DFT results

formula  system  theory  effective coordination number of N  average length of bonds to N [Å]
wurtzite AlN with 8.33% In and 8.33% La on the cation sublattice  fully relaxed Al40In4La4N48 supercell, one special quasi-random structure  r2SCAN+rVV10  3.6  1.921